Computed values

HISS+SOC run on Sc₂CuAgSe₄ [I-42m, No. 121] finished: conduction-band effective mass = 1.25 m₀
r2SCAN meta-GGA run on Sn₃Ba₄O₁₀ [I4/mmm, No. 139] finished: conduction-band effective mass = 0.33 m₀
DFT (PBEsol) run on MgSrAsH [P3m1, No. 156] (remark: doubtful: it relaxed to a cell whose proportions differ from the given one's by over 8%) finished: conduction-band effective mass = 0.33 m₀
DFT (PBEsol) run on Au₂BaO₂ [I4₁/amd, No. 141] finished: conduction-band effective mass = 0.31 m₀
TASK run on In6As5Sb [P-4m2] finished: conduction-band effective mass = 0.03 m₀
vdW-DF run on Ga3BP4 [P-4m2] finished: conduction-band effective mass = 0.37 m₀
v2-sregTM run on CaSrNBr [P6₃mc, No. 186] finished: conduction-band effective mass = 0.74 m₀
DFT (PBEsol) run on ordered Rb₀.₂₅K₀.₅Na₀.₂₅I [P2/m, No. 10] finished: conduction-band effective mass = 0.31 m₀
r2SCAN+D4 run on LiCu2SbS4 [I-42m] finished: conduction-band effective mass = 0.16 m₀
r2SCAN meta-GGA run on GaAlPSb [R3m] finished: conduction-band effective mass = 0.31 m₀
r2SCAN meta-GGA run on FrScTe2 [P63/mmc] finished: conduction-band effective mass = 0.60 m₀
PBEsol+D3 run on Al₂ZnSe₂S₂ [P2, No. 3] finished: conduction-band effective mass = 0.29 m₀